Calculated properties

Compound; Space group; Case; Functional; Remark; Substitution energy [eV]
GeN4Si2; P1; indium at the germanium position (site 2 of 4), 1 in 4; r2SCAN; doubtful: it includes the strain energy of another functional's geometry; 3.38